Calculated properties

Task: estimate the RPBE result for W on Al's site next to a vacancy of Al in Al [Fm-3m] (in the lowest form on its migration path) (remark: the same calculation in PBEsol missed its lab check).
Answer: relaxation volume ΔV_rel -11.3 Å³

Task: estimate the r²SCAN result for the Au_i defect in AlN (aluminum nitride) (in the energetically most favorable arrangement on its migration route) (remark: a rival form or path lies close; not checked against measurements).
Answer: defect relaxation volume in charge state -1 at EF = E_VBM 24.9 Å³ and charge-state -1 relaxation volume, Fermi level pinned to the conduction band edge 18.1 Å³

Q: What does r²SCAN give for the Pb_Hf defect in monoclinic hafnium oxide [P21/c] (ground-state configuration in each charge state) (remark: not checked against measurements)?
A: The defect relaxation volume in charge state -2 at EF = E_VBM is 17.4 Å³, the charge-state -2 relaxation volume, Fermi level pinned to the conduction band edge is 15.7 Å³, the strain derivative of the defect formation energy, dE_f/dε, for biaxial tension in the (001) plane, q = -2, EF at the VBM is -339 meV/% and the slope of defect formation energy vs. tensile strain, uniaxial stress along [100], charge -2, Fermi level at the valence band edge is -172 meV/%.

Q: What does DD-r²SCAN give for the (C_Si + P_Si) complex in beta-silicon nitride (ground-state configuration in each charge state) (remark: not checked against measurements)?
A: The defect relaxation volume in charge state -1 at EF = E_VBM is -5.4 Å³, the charge-state -1 relaxation volume, Fermi level pinned to the conduction band edge is -7.6 Å³, the strain derivative of the defect formation energy, dE_f/dε, for biaxial tension in the (001) plane, q = -1, EF at the VBM is 220 meV/%, the strain derivative of the defect formation energy for uniaxial stress along [100] (tensile strain positive), charge state -1, EF at the VBM, minimum over defect orientations is 50 meV/% and the maximum strain derivative of the defect formation energy over orientations, uniaxial tension along [100], charge state -1, Fermi level at the VBM is 90 meV/%.

Task: estimate the r²SCAN result for Ge on C's site next to O on C's site in C [Fd-3m] (in its lowest form at each charge).
Answer: defect relaxation volume in charge state -1 at EF = E_VBM 14.3 Å³, charge-state -1 relaxation volume, Fermi level pinned to the conduction band edge 13.5 Å³, lower bound over defect orientations of the formation energy change per unit tensile biaxial strain in the (001) plane, charge -1, Fermi level at VBM -796 meV/%, maximum dE_f/dε over defect orientations for biaxial tensile strain in the (001) plane, q = -1, EF at the VBM -595 meV/%, strain derivative of the defect formation energy for uniaxial stress along [110] (tensile strain positive), charge state -1, EF at the VBM, minimum over defect orientations -582 meV/% and maximum strain derivative of the defect formation energy over orientations, uniaxial tension along [110], charge state -1, Fermi level at the VBM -69 meV/%

Q: What does DD-r²SCAN give for the O_i defect in InGaZnO4 (IGZO) [P2/m] (chemically ordered cations, lowest-energy relaxed structure in each charge state) (remark: not checked against measurements)?
A: The Ω_rel at q = 0 is 10.0 Å³, the formation energy sensitivity to equibiaxial tensile strain in the (001) plane for the defect with charge 0, ∂E_form/∂ε is -31 meV/% and the strain derivative of the defect formation energy under uniaxial tension along [100], charge state 0 is -38 meV/%.

Task: estimate the r²SCAN result for the Al_Si defect in Mo3Si (trimolybdenum silicide) [Pm-3n].
Answer: point-defect relaxation volume from a 216-site supercell calculation 2.3 Å³, minimum interatomic distance between the defect atom and Mo 2.75 angstrom and Bader charge on the Al point-defect atom 1.38 e

Task: estimate the GGA-PBEsol result for the Mn_i defect in β-gallium oxide (in the energetically most favorable arrangement on its migration route) (remark: a rival form or path lies close; not checked against measurements).
Answer: defect relaxation volume in charge state +2 at EF = E_VBM 17.1 Å³ and charge-state +2 relaxation volume, Fermi level pinned to the conduction band edge 31.7 Å³

Q: What does DD-r²SCAN give for the Ti_Ga defect in GaAs (gallium arsenide) (ground-state configuration in each charge state)?
A: The defect relaxation volume in charge state -1 at EF = E_VBM is 8.0 Å³, the charge-state -1 relaxation volume, Fermi level pinned to the conduction band edge is -10.3 Å³, the strain derivative of the defect formation energy, dE_f/dε, for biaxial tension in the (001) plane, q = -1, EF at the VBM is -43 meV/% and the slope of defect formation energy vs. tensile strain, uniaxial stress along [110], charge -1, Fermi level at the valence band edge is -21 meV/%.

Q: What does HSE give for the (N_O + N_O) complex in rutile tin dioxide (ground-state configuration in each charge state) (remark: not checked against measurements)?
A: The defect relaxation volume in charge state +2 at EF = E_VBM is 6.1 Å³ and the charge-state +2 relaxation volume, Fermi level pinned to the conduction band edge is 23.7 Å³.

Task: estimate the r²SCAN result for Cu on Al's site in Cu2Al3 [P-3m1] (site of multiplicity 1 and symmetry -3m.).
Answer: point-defect relaxation volume from a 135-site supercell calculation -3.4 Å³ and QTAIM charge of the Cu antisite atom -0.16 e

Task: estimate the HSE result for Ta on Hf's site in HfZrO4 [Pc] (an ordered alloy, in its lowest form at each charge) (remark: not checked against measurements).
Answer: defect relaxation volume in charge state -1 at EF = E_VBM 1.0 Å³ and charge-state -1 relaxation volume, Fermi level pinned to the conduction band edge -0.8 Å³